Simulation summary

We ran DFT (r2SCAN) on tetragonal InAu₂Ag₂MgSc₂ (P4̄m2) and found that its product of resistivity and electron mean free path along the least favourable axis is 13.9 ×10⁻¹⁶ Ω m².